Crystal; Space group; System; Theory; Result
Mg8Zn3GaSe12; Cm; (30-1) surface; r²SCAN; surface energy 0.5 J/m²
AlMnFe₂; I4/mmm; (001) slab, slab: large; r²SCAN; "adsorption energy of N by r2SCAN -1.70 eV; adsorption energy of O by r2SCAN -1.64 eV; adsorption energy of N less that of O by r2SCAN -0.06 eV"
CuLi₅S₃; I4̄m2; -; HSE; net magnetic moment 0.0 μB per atom
SnNi₄Ho; F4̄3m; -; r²SCAN; formation energy -0.4 eV per atom
ReMo₅CuCa₁₇O₃₆; P1; -; r²SCAN; formation energy -2.8 eV per atom
SnFe₄Ti₂Si; P4/mmm; compare: mixture; PBEsol against the same mixture relaxed again; energy in PBEsol above the mixture of its competing phases -66 meV per atom
Al₃SbTe₂; P3m1; (112̄3) slab; r2SCAN+rVV10; surface energy 0.6 J/m²
hafnium molybdate (HfMo₂O₈); Pmn2₁; -; r²SCAN; "density 4.20 g/cm³; energy above competing phases -7 meV/atom; cohesive energy 6.22 eV/atom"
SbTe₃; P3̄m1; (101̄0) slab; r2SCAN+rVV10; surface energy 0.3 J/m²
SiSF₂; Amm2; (001) slab; r2SCAN+rVV10; surface energy 0.2 J/m²
BaCHF₂; P3̄; -; r2SCAN+rVV10; formation energy -2.6 eV per atom
Y2O2(CN2); P-3m1; -; r²SCAN; "shear modulus 28 GPa; Young's modulus 78 GPa"